Simulation summary

crystal	symmetry	case	functional	remark	result
Ag3CuF8	No. 166	substitutional Zn impurity at the Cu site, 1 out of 4	r2SCAN meta-GGA	-	unit cell dimension a 7.451 angstrom; c 9.470 angstrom; average nearest-neighbor distance at the 6-coordinate dopant site 2.016 angstrom; change in average atomic volume 0.054 %
Pd5CuAs	P4/mmm	Si substituting for As, 1 in 4	r2SCAN meta-GGA	-	unit cell dimension a 3.947 angstrom; c 6.770 angstrom; average nearest-neighbor distance at the 8-coordinate dopant site 2.432 angstrom; change in average atomic volume -0.842 %
orthorhombic CuGeO3	Pmma	Fe substituting for Ge, 1 in 6	r²SCAN+rVV10	not the ground state	unit cell dimension a 8.172 angstrom; b-axis length 2.941 angstrom; c 4.804 angstrom; average nearest-neighbor distance at the 4-coordinate dopant site 1.871 angstrom; change in average atomic volume -0.885 %
Ba2Pt4Ga3Sb	C222	La substituting for Ba, 1 in 6	r2SCAN meta-GGA	-	unit cell dimension a 6.438 angstrom; b-axis length 6.566 angstrom; c 10.18 angstrom; average nearest-neighbor distance at the 18-coordinate dopant site 3.469 angstrom; change in average atomic volume -1.038 %
Sc2CoAl3	P63/mmc	Ni substituting for Co, 25% Ni	r2SCAN meta-GGA	-	unit cell dimension a 5.268 angstrom; c 8.233 angstrom; average nearest-neighbor distance at the 6-coordinate dopant site 2.560 angstrom; change in average atomic volume 0.241 %
Au2AgIn2Sn	No. 115	substitutional Ge impurity at the Sn site, 1 out of 4	r2SCAN meta-GGA	-	unit cell dimension a 4.612 angstrom; c 6.449 angstrom; average nearest-neighbor distance at the 10-coordinate dopant site 3.044 angstrom; change in average atomic volume -1.321 %
SrBi2Al2O7	No. 155	-	HSE06 hybrid DFT	-	unit cell dimension a 5.437 angstrom; c 23.49 angstrom
InGa3As2Sb2	No. 5	substitutional Ti impurity at the In site, 1 out of 4	HSE06 hybrid DFT	-	unit cell dimension a 13.33 angstrom; b-axis length 6.000 angstrom; c 6.032 angstrom; average nearest-neighbor distance at the 4-coordinate dopant site 2.649 angstrom; change in average atomic volume -0.525 %
Zr4SnSe5Te5	No. 156	substitutional P impurity at the Se site (site 5 of 5), 1 out of 20	r²SCAN+D3(BJ)	-	unit cell dimension a 3.886 angstrom; c 32.45 angstrom; average nearest-neighbor distance at the 3-coordinate dopant site 2.538 angstrom; change in average atomic volume -0.468 %
In2GaN3	No. 9	substitutional Zn impurity at the Ga site, 1 out of 6	r2SCAN meta-GGA	-	unit cell dimension a 10.27 angstrom; b-axis length 5.949 angstrom; c 6.481 angstrom; average nearest-neighbor distance at the 4-coordinate dopant site 2.033 angstrom; change in average atomic volume 0.373 %
CaV2O5	No. 59	substitutional Ir impurity at the vanadium site, 1 out of 8	DFT (PBEsol)	-	unit cell dimension a 3.629 angstrom; b-axis length 11.42 angstrom; c 4.652 angstrom; average distance from the dopant site to its nearest neighbor 1.943 angstrom; change in average atomic volume -1.553 %
PdAu7	No. 225	-	r2SCAN meta-GGA	-	unit cell dimension a 8.186 angstrom